Calculated properties

trigonal IrSF [P3m1] by r2SCAN and r2SCAN+rVV10 → largest linear electro-optic coefficient 5.72 pm/V, maximum n³r 171 pm/V, maximum electro-optic figure of merit n³r/ε (ε along the field) 17.6 pm/V
tetragonal Zn2SnO4 [P4122] by r²SCAN → largest linear electro-optic coefficient 0.05 pm/V, maximum n³r 0.45 pm/V, maximum electro-optic figure of merit n³r/ε (ε along the field) 0.04 pm/V
orthorhombic Ba2Lu2O5 [Ima2] by r²SCAN → largest linear electro-optic coefficient 3.63 pm/V, maximum n³r 26.6 pm/V, maximum electro-optic figure of merit n³r/ε (ε along the field) 1.33 pm/V
tetragonal In2Se3 [I41md] by r2SCAN and r2SCAN+rVV10 → largest linear electro-optic coefficient 2.51 pm/V, maximum n³r 28.5 pm/V, maximum electro-optic figure of merit n³r/ε (ε along the field) 3.99 pm/V
MgCdO2 [Cm] by r²SCAN → largest linear electro-optic coefficient 3.86 pm/V, maximum n³r 30.0 pm/V, maximum electro-optic figure of merit n³r/ε (ε along the field) 3.86 pm/V
cubic Sr4Al6O12S [I-43m] by r²SCAN → largest linear electro-optic coefficient 1.49 pm/V, maximum n³r 6.51 pm/V, maximum electro-optic figure of merit n³r/ε (ε along the field) 0.70 pm/V, optical refractive index 1.636
Hf7ZrO16 [P1] by r²SCAN → largest linear electro-optic coefficient 6.82 pm/V, maximum n³r 68.5 pm/V, maximum electro-optic figure of merit n³r/ε (ε along the field) 3.03 pm/V
triclinic GeSbF5 [P1] by r2SCAN and r2SCAN+rVV10 → largest linear electro-optic coefficient 9.27 pm/V, maximum n³r 42.6 pm/V, maximum electro-optic figure of merit n³r/ε (ε along the field) 5.32 pm/V
Ga2Te3 [I41md] by r2SCAN and r2SCAN+rVV10 → largest linear electro-optic coefficient 1.05 pm/V, maximum n³r 18.7 pm/V, maximum electro-optic figure of merit n³r/ε (ε along the field) 2.21 pm/V
orthorhombic PtSiS [Pca21] by r²SCAN → largest linear electro-optic coefficient 0.45 pm/V, maximum n³r 22.7 pm/V, maximum electro-optic figure of merit n³r/ε (ε along the field) 1.21 pm/V
BaMg3GeN4 [Cm] by r²SCAN → largest linear electro-optic coefficient 4.51 pm/V, maximum n³r 57.4 pm/V, maximum electro-optic figure of merit n³r/ε (ε along the field) 3.66 pm/V
CaAl2SiO6 [Cc] by r²SCAN → largest linear electro-optic coefficient 1.58 pm/V, maximum n³r 8.12 pm/V, maximum electro-optic figure of merit n³r/ε (ε along the field) 0.95 pm/V